Computed values

Q: What does PBEsol on rescaled r2SCAN geometries give for interstitial Cl in NbAl3 (I4/mmm) (under 1 bar of Cl2, if no compound forms) (remark: not checked against measurements)?
A: The log₁₀ solubility of Cl (Cl/host atomic ratio) at 100 °C is -68.2, the log₁₀ solubility of Cl (Cl/host atomic ratio) at 400 °C is -39.6 and the log₁₀ solubility of Cl (Cl/host atomic ratio) at 800 °C is -26.3.

Q: What does r2SCAN+rVV10 on rescaled r2SCAN geometries give for Cl_i in cubic cobalt monosilicide (P2_13) (HCl and H2 partial pressures of 1 bar each, compound formation neglected) (remark: not checked against measurements; the small cell strains the interstitial, raising its energy)?
A: The log₁₀ solubility of Cl (Cl/host atomic ratio) at 100 °C is -137.5, the log₁₀ solubility of Cl (Cl/host atomic ratio) at 400 °C is -78.6 and the log₁₀ solubility of Cl (Cl/host atomic ratio) at 800 °C is -51.3.